Relaxed structures from a DFT study of these cases:
- P on Si's site with added H near the interface of HfO2 on Si(001)
- P on Si's site near the interface of HfO2 on Si(001)

They can include metastable forms and reference structures, such as a clean host or a free molecule. Learned potentials proposed many of the starting structures, and made any amorphous part.

A periodic cell (H5Hf39O90PSi103), relaxed in r2SCAN:
238
Lattice="10.8885 0 0 0 10.8885 0 -0.3885 -0.5417 31.6355" pbc="T T T"
O 1.338 9.357 0.154
O 1.201 4.157 0.271
Si 7.645 8.388 0.383
Si 0.166 10.485 0.397
Si 5.366 10.716 0.427
Si 2.412 3.079 0.542
Si 10.874 5.194 0.647
Si 7.451 3.183 0.732
Si 5.836 4.978 0.718
Si 2.397 8.225 0.685
Si 1.24 1.32 1.675
Si 9.333 9.485 1.693
Si 6.54 1.343 1.843
Si 9.309 4.031 1.922
Si 3.983 4.114 1.926
Si 6.7 6.8 1.892
Si 3.933 9.506 1.877
Si 1.143 6.755 1.966
Si 8.021 -0.011 3.11
Si 10.732 2.61 3.144
Si 2.557 0.023 3.174
Si 5.288 8.13 3.226
Si 10.634 8.161 3.203
Si 5.225 2.668 3.285
Si 2.592 5.452 3.269
Si 8.057 5.477 3.292
Si 9.362 1.312 4.543
Si 1.198 4.024 4.529
Si 1.164 9.532 4.523
Si 6.671 9.523 4.525
Si 3.877 1.326 4.627
Si 6.64 4.071 4.579
Si 3.916 6.814 4.623
Si 9.387 6.811 4.653
Si 5.298 -0.03 5.914
Si 10.706 -0.026 5.93
Si 8.022 2.7 5.916
Si 10.766 5.409 5.926
Si 2.527 8.181 5.926
Si 7.99 8.175 5.944
Si 2.525 2.701 5.957
Si 5.272 5.422 5.951
Si 1.163 1.343 7.305
Si 6.646 1.341 7.286
Si 3.905 4.06 7.314
Si 9.394 4.06 7.282
Si 1.208 6.782 7.306
Si 6.633 6.803 7.289
Si 3.915 9.525 7.277
Si 9.355 9.511 7.314
Si 2.56 0.001 8.634
Si 8.02 5.436 8.606
Si 5.256 8.152 8.639
Si 7.995 -0.013 8.672
Si 5.275 2.687 8.659
Si 10.736 2.721 8.688
Si 2.556 5.421 8.685
Si 10.716 8.139 8.66
Si 3.878 1.358 10.038
Si 9.357 1.36 10.028
Si 6.659 4.09 9.961
Si 3.926 6.79 10.019
Si 9.354 6.765 10.014
Si 1.214 9.517 9.986
Si 6.611 9.501 10.015
Si 1.237 4.044 10.089
Si -0.11 0.022 11.344
Si 5.338 5.446 11.334
Si 5.201 -0.051 11.366
Si 7.995 2.761 11.361
Si 10.713 5.409 11.388
Si 2.545 8.146 11.36
Si 7.961 8.112 11.357
Si 2.671 2.768 11.512
Si 6.585 1.366 12.624
Si 9.368 9.52 12.581
Si 1.187 6.791 12.715
Si 1.229 1.363 12.78
Si 9.371 4.057 12.789
Si 6.639 6.749 12.785
Si 3.874 9.466 12.784
Si 4.136 4.224 12.944
Si 7.996 0.028 13.829
H 5.074 5.008 14.044
Si 10.66 8.159 13.959
P 5.313 2.551 14.143
Si 2.566 5.48 14.111
Si 5.206 8.064 14.136
Si 2.529 -0.044 14.166
Si -0.128 2.72 14.165
Si 7.983 5.357 14.175
Si 6.681 9.564 15.146
Si 9.241 1.318 15.309
Si 9.464 6.739 15.411
Si 1.111 9.416 15.434
Si 3.978 1.258 15.546
Si 6.544 3.982 15.539
Si 1.288 4.096 15.515
Si 3.891 6.729 15.646
Si 8.114 8.318 16.431
Si 10.318 10.592 16.556
Si 0.34 5.868 16.734
Si 1.973 7.635 16.689
Si 5.574 -0.047 16.751
Si 7.662 2.284 16.768
Si 2.896 2.949 16.851
Si 5.104 5.18 17.082
O 9.174 9.469 17.194
O 6.64 1.084 17.335
O 6.975 7.629 17.324
O 4.002 3.99 17.564
O 10.576 0.409 18.023
H 8.342 2.873 17.95
O 4.998 9.872 17.957
H 2.106 8.092 18.09
O 2.316 2.241 18.201
O -0.023 5.422 18.243
O 5.731 5.715 18.502
Hf 5.965 7.983 19.021
Hf 9.22 10.217 19.304
Hf 0.989 1.385 19.449
O 7.703 8.973 19.398
O 1.665 10.282 19.544
O 3.903 7.873 19.569
Hf 3.671 9.989 19.702
O 10.576 2.833 19.78
O 8.57 6.137 19.844
O 8.083 0.89 19.874
O 4.33 1.05 19.918
O 5.977 2.998 20.029
Hf 10.111 4.85 19.977
Hf 3.95 3.158 20.218
O 10.102 8.732 20.308
Hf 6.827 4.94 20.433
O 2.482 4.545 20.473
O 5.481 9.712 20.618
O 8.501 3.764 20.656
O 6.506 7.108 20.726
O 10.481 0.368 20.778
Hf 6.248 0.876 20.768
O 4.814 5.047 21.047
O 2.094 1.966 21.051
Hf 3.334 6.609 21.132
Hf 8.368 7.836 21.162
Hf 9.208 1.998 21.378
O 0.352 5.277 21.544
Hf 0.855 9.576 21.476
O 1.522 7.642 21.575
O 2.952 10.061 21.632
O 7.616 9.9 21.879
O 7.307 1.929 22.178
O 4.053 2.871 22.243
Hf 1.661 3.805 22.277
O 4.42 7.658 22.324
O 9.143 6.352 22.411
O 6.903 4.945 22.486
O 5.24 0.461 22.64
O -0.225 2.822 22.552
Hf 3.195 0.859 22.744
Hf 5.691 9.111 22.752
O 3.037 5.426 22.928
O 10.193 8.742 22.86
Hf 0.164 6.768 22.999
Hf 5.023 4.528 23.221
O 7.412 7.961 23.231
O 1.082 -0.239 23.255
O 9.225 0.767 23.392
O 2.039 2.26 23.674
Hf 8.62 9.754 23.71
Hf 7.84 6.009 24.012
Hf 0.209 1.48 24.087
Hf 6.787 1.487 24.091
O 0.867 5.042 24.058
O 1.645 7.73 24.343
O 6.002 3.251 24.397
O 6.675 10.354 24.431
O 3.306 -0.252 24.492
O 5.732 5.994 24.51
O 9.939 6.658 24.836
O 4.968 8.59 24.752
Hf 2.623 5.99 24.947
O 3.672 4.238 25.091
O 8.551 4.423 25.209
Hf 1.663 9.577 25.267
O 0.257 2.862 25.539
O 5.131 1.341 25.588
O 8.87 9.619 25.7
O 0.732 0.402 25.793
O 8.002 1.516 25.759
Hf 10.521 4.806 25.767
O 7.656 7.05 25.833
Hf 4.791 10.277 25.894
Hf 5.68 7.257 26.096
Hf 4.385 2.994 26.413
O 1.417 5.661 26.545
O 3.667 6.831 26.487
Hf 9.415 7.775 26.568
O 0.356 8.709 26.73
Hf 7.803 3.291 26.842
O 3.061 9.489 26.786
O 5.944 4.19 26.893
O 6.236 9.201 27.047
Hf 8.018 -0.132 27.306
O 2.513 2.697 27.346
Hf 0.486 1.829 27.361
O 9.78 3.384 27.355
O 9.897 5.995 27.508
O 4.502 0.328 27.938
O 9.827 0.498 27.863
O 7.101 1.702 28.012
Hf 2.34 6.671 28.117
O 6.128 6.736 28.111
O 8.904 8.901 28.213
O 1.441 0.223 28.55
O 7.832 4.326 28.739
O 3.681 5.292 28.68
Hf -0.063 9.724 28.692
O 4.741 2.954 28.767
Hf 3.132 9.934 28.809
Hf 5.864 4.892 28.88
Hf 10.093 4.629 29.019
O 1.649 8.466 28.999
O 0.535 2.978 29.093
O 6.945 -0.44 29.187
Hf 2.51 3.625 29.16
O 1.205 5.372 29.18
O 4.391 8.448 29.244
Hf 6.374 8.482 29.178
Hf 5.644 1.169 29.278
O 7.498 7.364 30.492
O 10.214 10.246 30.516
O 4.435 -0.027 30.647
O 2.785 2.434 30.743
O 5.371 4.871 30.797
H 7.27 2.299 30.887
O 9.776 5.123 30.913
H 2.662 7.003 31.166
O 6.095 9.026 31.579

A periodic cell (H5Hf39O90PSi103), relaxed in r2SCAN:
238
Lattice="10.8885 0 0 0 10.8885 0 -0.3885 -0.5417 31.6355" pbc="T T T"
O 1.308 9.312 0.154
O 1.179 4.114 0.261
Si 7.627 8.351 0.368
Si 0.152 10.456 0.397
Si 5.348 10.682 0.413
Si 2.401 3.046 0.522
Si 10.865 5.161 0.646
Si 7.434 3.15 0.723
Si 5.817 4.945 0.717
Si 2.38 8.188 0.674
Si 1.233 1.285 1.666
Si 9.313 9.446 1.677
Si 6.526 1.301 1.823
Si 9.295 3.994 1.91
Si 3.962 4.073 1.915
Si 6.687 6.764 1.886
Si 3.918 9.469 1.863
Si 1.136 6.713 1.961
Si 10.717 2.569 3.131
Si 8 10.833 3.096
Si 2.542 -0.019 3.162
Si 5.27 8.091 3.215
Si 10.614 8.116 3.183
Si 5.2 2.614 3.26
Si 2.576 5.405 3.264
Si 8.04 5.435 3.282
Si 9.343 1.266 4.524
Si 1.179 3.98 4.521
Si 6.609 4.016 4.544
Si 1.144 9.486 4.499
Si 6.654 9.48 4.516
Si 3.862 1.276 4.619
Si 3.902 6.768 4.611
Si 9.373 6.769 4.641
Si 5.277 -0.084 5.911
Si 10.687 -0.078 5.904
Si 7.981 2.647 5.882
Si 2.509 2.655 5.943
Si 5.254 5.362 5.926
Si 10.745 5.363 5.918
Si 2.502 8.132 5.901
Si 7.975 8.129 5.932
Si 9.339 4.011 7.238
Si 1.143 1.287 7.275
Si 6.627 1.29 7.277
Si 3.885 4.015 7.302
Si 1.192 6.741 7.295
Si 6.622 6.733 7.256
Si 3.893 9.453 7.261
Si 9.343 9.467 7.302
Si 2.538 -0.061 8.606
Si 5.26 2.646 8.646
Si 10.663 2.654 8.612
Si 8.006 5.391 8.601
Si 5.232 8.049 8.602
Si 7.971 -0.074 8.661
Si 2.533 5.377 8.675
Si 10.701 8.095 8.655
Si 3.87 1.284 9.996
Si 9.333 1.312 10.01
Si 1.114 4.007 9.984
Si 6.648 4.048 9.96
Si 3.919 6.72 10.039
Si 9.345 6.722 10.018
Si 6.585 9.392 9.955
Si 1.203 9.468 9.985
Si 5.221 -0.137 11.3
Si 10.744 -0.033 11.332
Si 2.48 2.651 11.333
Si 7.931 8.05 11.346
Si 8.002 2.735 11.352
Si 5.313 5.352 11.387
Si 10.707 5.375 11.398
Si 2.559 8.115 11.363
Si 6.57 1.307 12.521
Si 9.341 9.465 12.576
Si 3.88 3.973 12.657
Si 1.253 6.723 12.722
Si 1.185 1.302 12.786
Si 9.352 4.043 12.814
Si 6.621 6.702 12.819
Si 3.877 9.461 12.784
P 4.688 2.041 13.503
Si 7.982 0.026 13.813
Si 10.698 8.128 13.942
Si 2.68 5.377 14.111
Si 5.215 8.071 14.139
Si 2.521 -0.062 14.199
Si -0.12 2.711 14.166
Si 8.027 5.398 14.232
H 5.706 3.584 14.978
Si 6.679 9.579 15.158
Si 9.229 1.324 15.29
Si 9.486 6.79 15.416
Si 1.1 9.4 15.424
Si 3.951 1.292 15.532
Si 1.316 4.086 15.523
Si 3.934 6.723 15.65
Si 6.746 4.207 15.842
Si 10.32 -0.283 16.549
Si 8.11 8.346 16.458
Si 5.574 0.011 16.735
Si 0.343 5.866 16.717
Si 1.984 7.614 16.656
Si 7.73 2.306 16.828
Si 2.963 3.01 16.877
Si 5.175 5.294 17.198
O 9.169 9.504 17.21
O 6.643 1.139 17.32
O 6.981 7.665 17.371
O 4.071 4.058 17.584
O 10.601 0.446 18.004
H 8.503 2.735 18.016
O 4.993 9.945 17.953
H 2.179 8.04 18.061
O 2.391 2.305 18.239
O -0.023 5.426 18.228
O 5.673 5.857 18.652
Hf 5.984 8.042 19.088
Hf 9.247 10.262 19.306
Hf 1.013 1.436 19.442
O 7.739 9.014 19.428
O 1.684 10.332 19.53
O 3.907 7.944 19.599
Hf 3.684 10.045 19.698
O 10.589 2.873 19.78
O 8.097 0.925 19.89
O 4.357 1.103 19.949
O 8.576 6.186 19.858
O 6 3.068 20.036
Hf 10.115 4.892 19.979
Hf 3.974 3.205 20.224
O 10.141 8.776 20.295
O 2.509 4.593 20.48
Hf 6.845 4.999 20.491
O 5.503 9.759 20.618
O 8.518 3.807 20.673
O 10.505 0.414 20.774
Hf 6.265 0.915 20.788
O 6.537 7.189 20.811
O 2.103 2.008 21.054
O 4.833 5.095 21.105
Hf 3.344 6.651 21.147
Hf 8.417 7.896 21.194
Hf 9.224 2.037 21.387
O 0.368 5.311 21.541
Hf 0.872 9.614 21.473
O 1.532 7.679 21.586
O 2.957 10.109 21.628
O 7.637 9.93 21.898
O 7.322 1.968 22.195
O 4.068 2.903 22.252
Hf 1.676 3.839 22.28
O 4.415 7.707 22.346
O 9.154 6.37 22.421
O 6.922 4.955 22.528
O -0.208 2.858 22.558
O 5.258 0.487 22.654
Hf 3.215 0.893 22.748
O 10.184 8.762 22.837
Hf 5.722 9.128 22.76
O 3.038 5.465 22.941
Hf 0.175 6.795 23.005
Hf 5.024 4.56 23.246
O 1.081 -0.219 23.263
O 7.447 7.999 23.274
O 9.242 0.804 23.399
O 2.054 2.289 23.677
Hf 8.637 9.793 23.733
Hf 7.858 6.04 24.033
Hf 0.226 1.512 24.09
Hf 6.795 1.516 24.106
O 0.871 5.07 24.066
O 1.644 7.761 24.35
O 5.987 3.27 24.429
O 6.695 10.385 24.441
O 3.314 -0.223 24.495
O 5.746 6.026 24.521
O 9.948 6.687 24.846
O 4.989 8.62 24.758
Hf 2.625 6.025 24.96
O 3.678 4.277 25.098
O 8.563 4.446 25.226
Hf 1.67 9.607 25.272
O 0.27 2.89 25.545
O 5.143 1.355 25.604
O 8.879 9.642 25.718
O 0.736 0.429 25.796
O 8.011 1.538 25.772
Hf 10.534 4.832 25.776
O 7.668 7.066 25.861
Hf 4.793 10.297 25.903
Hf 5.691 7.283 26.106
Hf 4.406 3.023 26.407
O 3.676 6.864 26.493
O 1.428 5.692 26.56
Hf 9.426 7.795 26.584
O 0.362 8.739 26.735
O 3.063 9.516 26.789
Hf 7.819 3.308 26.858
O 5.962 4.21 26.906
O 6.24 9.218 27.06
Hf 8.025 -0.118 27.325
O 2.53 2.716 27.341
Hf 0.497 1.85 27.364
O 9.796 3.406 27.364
O 9.911 6.016 27.521
O 4.512 0.336 27.95
O 9.834 0.523 27.872
O 7.11 1.714 28.028
Hf 2.369 6.698 28.136
O 6.134 6.747 28.115
O 8.914 8.923 28.225
O 1.45 0.245 28.554
O 3.703 5.303 28.675
Hf -0.054 9.745 28.694
O 4.753 2.965 28.767
O 7.847 4.337 28.752
Hf 3.135 9.955 28.82
Hf 5.882 4.906 28.89
Hf 10.12 4.647 29.026
O 1.65 8.489 29.009
O 0.556 2.998 29.093
O 6.945 -0.434 29.205
Hf 2.534 3.637 29.156
O 1.229 5.39 29.192
O 4.366 8.427 29.218
Hf 6.355 8.489 29.184
Hf 5.652 1.18 29.288
O 7.478 7.333 30.475
O 10.215 10.249 30.52
O 4.416 -0.055 30.634
O 2.788 2.42 30.729
O 5.353 4.853 30.8
H 7.254 2.275 30.876
O 9.775 5.119 30.919
H 2.644 6.972 31.152
O 6.072 8.988 31.558

A periodic cell (H5Hf39O90PSi103, charge +1, net moment 1 μB), relaxed in r2SCAN:
238
Lattice="10.8885 0 0 0 10.8885 0 -0.3885 -0.5417 31.6355" pbc="T T T"
O 1.318 9.361 0.156
O 1.177 4.155 0.27
Si 7.632 8.39 0.384
Si 0.149 10.492 0.395
Si 5.35 10.715 0.421
Si 2.394 3.084 0.535
Si 10.857 5.2 0.642
Si 7.432 3.19 0.727
Si 5.817 4.985 0.716
Si 2.38 8.228 0.679
Si 1.222 1.327 1.669
Si 9.314 9.492 1.687
Si 6.518 1.349 1.832
Si 9.289 4.039 1.914
Si 3.959 4.125 1.915
Si 6.681 6.806 1.89
Si 3.914 9.511 1.87
Si 1.125 6.76 1.959
Si 7.999 -0.005 3.097
Si 10.711 2.615 3.132
Si 2.536 0.029 3.163
Si 5.268 8.137 3.218
Si 10.613 8.166 3.189
Si 5.197 2.676 3.266
Si 2.571 5.458 3.261
Si 8.036 5.483 3.284
Si 9.337 1.318 4.527
Si 1.173 4.032 4.515
Si 1.139 9.539 4.505
Si 6.651 9.532 4.513
Si 3.854 1.337 4.61
Si 6.605 4.08 4.558
Si 3.894 6.822 4.611
Si 9.365 6.821 4.64
Si 5.276 -0.016 5.893
Si 10.68 -0.022 5.91
Si 2.501 2.712 5.939
Si 7.979 2.703 5.883
Si 5.251 5.436 5.939
Si 10.739 5.416 5.909
Si 2.5 8.188 5.904
Si 7.971 8.186 5.932
Si 9.334 4.072 7.236
Si 3.889 9.537 7.242
Si 6.624 1.345 7.273
Si 1.134 1.351 7.278
Si 3.881 4.072 7.293
Si 1.182 6.793 7.285
Si 6.612 6.821 7.278
Si 9.334 9.52 7.305
Si 2.53 -0.002 8.601
Si 5.256 2.703 8.634
Si 10.655 2.718 8.618
Si 7.994 5.447 8.594
Si 10.693 8.144 8.648
Si 5.237 8.19 8.612
Si 7.971 -0.009 8.666
Si 2.535 5.439 8.659
Si 6.635 4.097 9.949
Si 3.869 1.344 9.986
Si 9.328 1.367 10.018
Si 1.121 4.071 9.979
Si 3.907 6.834 9.979
Si 9.329 6.774 10.007
Si 1.192 9.524 9.969
Si 6.585 9.52 10.023
Si 10.743 0.008 11.328
Si 2.461 2.679 11.316
Si 5.307 5.483 11.295
Si 2.538 8.17 11.344
Si 5.186 -0.014 11.387
Si 7.986 2.788 11.353
Si 10.697 5.43 11.387
Si 7.929 8.103 11.355
Si 3.697 4.285 12.452
Si 6.623 1.379 12.639
Si 9.357 9.494 12.578
Si 1.2 6.809 12.706
Si 1.185 1.333 12.788
Si 9.366 4.064 12.785
Si 6.611 6.736 12.804
Si 3.874 9.472 12.779
H 4.583 3.341 13.51
Si 8.016 0.017 13.837
Si 10.673 8.165 13.961
Si 2.589 5.474 14.079
Si 5.218 8.087 14.143
Si 2.556 -0.033 14.169
Si -0.137 2.723 14.162
Si 7.992 5.359 14.19
P 5.547 2.419 14.391
Si 6.701 9.568 15.165
Si 9.266 1.298 15.322
Si 9.476 6.746 15.417
Si 1.141 9.411 15.439
Si 1.313 4.081 15.482
Si 4 1.229 15.614
Si 3.93 6.713 15.625
Si 6.679 3.981 15.686
Si 8.126 8.312 16.454
Si 10.348 10.573 16.577
Si 0.352 5.841 16.718
Si 1.997 7.6 16.662
Si 5.602 -0.068 16.798
Si 7.748 2.235 16.865
Si 2.901 2.944 16.852
Si 5.118 5.179 17.106
O 9.198 9.455 17.2
O 6.982 7.614 17.329
O 6.672 1.067 17.374
O 4.007 3.994 17.531
O 10.592 0.399 18.034
O 5.032 9.839 17.983
H 8.446 2.774 18.054
H 2.189 8.027 18.065
O 2.298 2.232 18.177
O -0.002 5.383 18.22
O 5.718 5.725 18.518
Hf 5.982 7.971 19.051
Hf 9.245 10.207 19.326
O 7.729 8.959 19.4
Hf 1.016 1.377 19.473
O 1.686 10.269 19.547
O 3.918 7.864 19.582
Hf 3.689 9.978 19.729
O 10.596 2.82 19.787
O 8.592 6.122 19.842
O 8.108 0.881 19.887
O 4.367 1.038 19.918
O 6.012 2.999 20.029
Hf 10.133 4.838 19.981
Hf 3.992 3.147 20.277
O 10.128 8.718 20.316
O 2.514 4.53 20.488
Hf 6.858 4.925 20.473
O 5.505 9.689 20.631
O 8.535 3.757 20.684
O 6.534 7.093 20.746
O 10.506 0.357 20.789
Hf 6.276 0.843 20.788
O 2.129 1.958 21.061
O 4.843 5.034 21.079
Hf 3.353 6.595 21.153
Hf 8.395 7.83 21.178
Hf 9.228 1.984 21.402
O 0.373 5.272 21.542
Hf 0.875 9.563 21.491
O 1.545 7.632 21.586
O 2.971 10.051 21.645
O 7.642 9.897 21.88
O 7.321 1.915 22.191
O 4.098 2.846 22.277
Hf 1.674 3.802 22.293
O 4.441 7.648 22.338
O 9.161 6.342 22.414
O 6.931 4.925 22.512
O -0.202 2.816 22.56
O 5.256 0.434 22.651
Hf 3.211 0.842 22.773
Hf 5.713 9.097 22.775
O 3.054 5.414 22.942
O 10.212 8.734 22.863
Hf 0.182 6.76 23.009
O 7.44 7.959 23.239
O 1.103 -0.242 23.261
Hf 5.046 4.521 23.255
O 9.253 0.762 23.393
O 2.058 2.256 23.684
Hf 8.642 9.753 23.722
Hf 7.865 6.007 24.028
Hf 0.23 1.474 24.102
Hf 6.796 1.481 24.107
O 0.88 5.034 24.063
O 6.033 3.252 24.432
O 1.658 7.723 24.351
O 6.703 10.346 24.44
O 3.316 -0.266 24.508
O 5.754 5.996 24.519
O 9.953 6.655 24.842
O 4.986 8.589 24.762
Hf 2.637 5.985 24.961
O 3.694 4.235 25.103
O 8.569 4.42 25.216
Hf 1.673 9.565 25.288
O 0.275 2.858 25.549
O 5.135 1.332 25.584
O 8.896 9.617 25.708
O 0.743 0.393 25.802
O 8.02 1.509 25.762
Hf 10.537 4.8 25.777
O 7.673 7.051 25.843
Hf 4.799 10.271 25.912
Hf 5.695 7.254 26.108
Hf 4.4 2.986 26.427
O 3.68 6.833 26.492
O 1.43 5.658 26.554
Hf 9.43 7.77 26.581
O 0.374 8.698 26.746
Hf 7.811 3.289 26.844
O 3.071 9.484 26.8
O 5.953 4.192 26.904
O 6.25 9.198 27.055
Hf 8.031 -0.136 27.312
Hf 0.497 1.825 27.372
O 2.526 2.694 27.352
O 9.788 3.38 27.359
O 9.909 5.989 27.512
O 4.51 0.328 27.941
O 9.837 0.496 27.869
O 7.103 1.697 28.005
Hf 2.353 6.677 28.128
O 6.143 6.734 28.116
O 8.915 8.899 28.22
O 1.449 0.224 28.56
O 7.842 4.32 28.744
O 3.693 5.294 28.679
Hf -0.054 9.723 28.704
O 4.75 2.953 28.775
Hf 3.139 9.937 28.826
Hf 5.877 4.893 28.885
Hf 10.103 4.626 29.023
O 1.657 8.471 29.018
O 0.546 2.981 29.096
O 6.953 -0.441 29.196
Hf 2.521 3.63 29.16
O 1.216 5.376 29.188
O 4.393 8.439 29.241
Hf 6.376 8.483 29.181
Hf 5.655 1.168 29.28
O 7.492 7.362 30.498
O 10.202 10.259 30.517
O 4.42 -0.034 30.638
O 2.781 2.438 30.747
O 5.362 4.88 30.798
H 7.256 2.309 30.883
O 9.765 5.135 30.91
H 2.648 7.005 31.165
O 6.082 9.027 31.582

A periodic cell (H5Hf39O90PSi103, charge +1, net moment 1 μB), relaxed in r2SCAN:
238
Lattice="10.8885 0 0 0 10.8885 0 -0.3885 -0.5417 31.6355" pbc="T T T"
O 1.331 9.352 0.158
O 1.194 4.148 0.274
Si 7.641 8.382 0.379
Si 0.161 10.481 0.398
Si 5.362 10.71 0.423
Si 2.409 3.073 0.535
Si 10.871 5.189 0.646
Si 7.45 3.18 0.723
Si 5.831 4.973 0.716
Si 2.394 8.219 0.676
Si 1.237 1.315 1.67
Si 9.328 9.478 1.687
Si 6.539 1.339 1.831
Si 9.305 4.025 1.917
Si 3.977 4.108 1.919
Si 6.697 6.795 1.889
Si 3.929 9.5 1.87
Si 1.143 6.748 1.959
Si 8.015 -0.017 3.099
Si 10.727 2.603 3.134
Si 2.553 0.016 3.163
Si 5.283 8.125 3.218
Si 10.63 8.154 3.19
Si 5.223 2.662 3.269
Si 2.588 5.444 3.261
Si 8.053 5.471 3.284
Si 9.355 1.305 4.529
Si 1.19 4.018 4.517
Si 1.157 9.525 4.508
Si 6.666 9.518 4.514
Si 3.878 1.321 4.608
Si 6.63 4.066 4.564
Si 3.912 6.807 4.612
Si 9.384 6.806 4.64
Si 5.292 -0.034 5.899
Si 10.698 -0.036 5.91
Si 2.529 2.698 5.933
Si 8.008 2.691 5.896
Si 5.269 5.419 5.94
Si 10.757 5.402 5.913
Si 2.518 8.171 5.907
Si 7.989 8.17 5.928
Si 3.907 9.514 7.249
Si 1.167 1.334 7.266
Si 6.64 1.333 7.273
Si 3.899 4.057 7.296
Si 9.37 4.056 7.256
Si 1.198 6.777 7.291
Si 6.634 6.801 7.275
Si 9.35 9.503 7.3
Si 2.541 -0.025 8.601
Si 5.272 2.689 8.64
Si 10.728 2.71 8.624
Si 8.011 5.432 8.601
Si 10.706 8.13 8.649
Si 5.258 8.16 8.613
Si 7.991 -0.022 8.657
Si 2.555 5.425 8.666
Si 3.878 1.323 9.982
Si 9.384 1.349 9.977
Si 1.183 4.054 10.027
Si 6.648 4.085 9.96
Si 3.922 6.814 9.991
Si 9.349 6.758 10.013
Si 1.202 9.503 9.977
Si 6.605 9.498 10.009
Si -0.139 -0.007 11.328
Si 8.046 2.75 11.298
Si 5.293 5.453 11.323
Si 2.549 8.151 11.349
Si 5.186 -0.053 11.36
Si 2.527 2.65 11.383
Si 10.713 5.41 11.395
Si 7.941 8.091 11.354
Si 6.634 1.365 12.536
Si 3.882 4.107 12.639
Si 9.345 9.498 12.584
Si 1.234 6.767 12.715
Si 1.176 1.319 12.796
Si 9.36 4.057 12.791
Si 6.616 6.736 12.806
Si 3.867 9.47 12.783
H 6.431 3.877 13.021
Si 7.979 0.033 13.837
P 5.578 3.032 13.818
Si 10.693 8.156 13.953
Si 2.63 5.416 14.113
Si 5.211 8.087 14.139
Si 2.529 -0.042 14.176
Si -0.142 2.726 14.168
Si 8.031 5.409 14.218
Si 6.667 9.585 15.166
Si 9.232 1.321 15.316
Si 9.487 6.79 15.425
Si 1.113 9.419 15.437
Si 1.287 4.089 15.514
Si 3.873 1.205 15.649
Si 3.914 6.739 15.635
Si 6.636 4.071 15.653
Si 8.108 8.342 16.453
Si 10.323 10.602 16.574
Si 0.341 5.869 16.736
Si 1.982 7.626 16.671
Si 5.534 -0.049 16.774
Si 7.658 2.269 16.799
Si 2.881 2.97 16.882
Si 5.103 5.224 17.108
O 9.173 9.487 17.202
O 6.598 1.104 17.323
O 6.974 7.63 17.328
O 4.005 4.026 17.517
O 10.585 0.425 18.028
H 8.333 2.867 17.976
O 5.014 9.851 17.981
H 2.187 8.056 18.071
O -0.013 5.408 18.237
O 2.333 2.308 18.263
O 5.709 5.75 18.525
Hf 5.972 7.99 19.052
Hf 9.229 10.226 19.326
O 7.719 8.972 19.4
Hf 1 1.395 19.481
O 1.67 10.287 19.545
O 3.905 7.876 19.585
Hf 3.672 9.988 19.729
O 10.574 2.834 19.784
O 8.574 6.135 19.843
O 8.084 0.898 19.875
O 4.343 1.047 19.926
O 5.984 3.009 20.03
Hf 10.114 4.852 19.99
Hf 3.959 3.155 20.258
O 10.115 8.734 20.312
O 2.491 4.544 20.494
Hf 6.837 4.94 20.47
O 5.493 9.704 20.627
O 8.512 3.768 20.682
O 10.487 0.372 20.789
Hf 6.254 0.866 20.785
O 6.519 7.112 20.751
O 2.1 1.963 21.076
O 4.823 5.047 21.073
Hf 3.338 6.607 21.153
Hf 8.384 7.844 21.179
Hf 9.21 1.997 21.4
Hf 0.859 9.573 21.491
O 0.357 5.279 21.551
O 1.527 7.642 21.586
O 2.953 10.059 21.645
O 7.635 9.901 21.877
O 7.306 1.927 22.19
O 4.068 2.862 22.268
Hf 1.662 3.811 22.301
O 4.425 7.661 22.338
O 9.146 6.35 22.414
O 6.912 4.935 22.509
O -0.22 2.825 22.562
O 5.242 0.448 22.65
Hf 3.196 0.853 22.771
Hf 5.702 9.107 22.77
O 3.04 5.428 22.944
O 10.196 8.741 22.86
Hf 0.168 6.768 23.012
Hf 5.027 4.529 23.249
O 7.427 7.968 23.243
O 1.085 -0.236 23.263
O 9.232 0.772 23.396
O 2.043 2.262 23.691
Hf 8.628 9.761 23.724
Hf 7.85 6.013 24.028
Hf 0.213 1.482 24.103
Hf 6.787 1.488 24.108
O 0.869 5.042 24.067
O 6.006 3.254 24.424
O 1.644 7.732 24.352
O 6.69 10.354 24.435
O 3.304 -0.255 24.509
O 5.741 6.001 24.519
O 9.94 6.661 24.843
O 4.975 8.597 24.761
Hf 2.625 5.995 24.963
O 3.679 4.245 25.102
O 8.556 4.425 25.218
Hf 1.662 9.574 25.287
O 5.132 1.336 25.592
O 0.261 2.865 25.551
O 8.883 9.623 25.709
O 0.73 0.401 25.803
O 8.009 1.517 25.765
Hf 10.525 4.807 25.778
O 7.661 7.055 25.844
Hf 4.788 10.277 25.912
Hf 5.684 7.261 26.107
Hf 4.393 2.995 26.421
O 3.67 6.84 26.495
O 1.419 5.665 26.556
Hf 9.418 7.776 26.582
O 0.361 8.706 26.747
O 3.061 9.49 26.801
Hf 7.806 3.294 26.851
O 5.947 4.197 26.902
O 6.24 9.204 27.055
Hf 8.022 -0.129 27.316
Hf 0.49 1.831 27.373
O 2.518 2.7 27.35
O 9.783 3.387 27.364
O 9.9 5.996 27.515
O 4.502 0.331 27.945
O 9.829 0.502 27.873
O 7.099 1.704 28.013
Hf 2.345 6.679 28.13
O 6.133 6.739 28.116
O 8.904 8.904 28.222
O 1.443 0.227 28.56
O 7.835 4.327 28.747
O 3.686 5.298 28.684
Hf -0.06 9.727 28.7
O 4.744 2.958 28.77
Hf 3.133 9.939 28.826
Hf 5.868 4.897 28.884
Hf 10.098 4.631 29.026
O 1.651 8.473 29.017
O 0.541 2.984 29.1
O 6.946 -0.436 29.197
Hf 2.517 3.631 29.16
O 1.209 5.378 29.19
O 4.391 8.446 29.246
Hf 6.374 8.486 29.181
Hf 5.646 1.172 29.282
O 7.496 7.357 30.491
O 10.207 10.25 30.521
O 4.427 -0.032 30.647
O 2.788 2.431 30.742
O 5.362 4.872 30.8
H 7.276 2.301 30.88
O 9.771 5.126 30.919
H 2.66 6.998 31.16
O 6.093 9.02 31.581
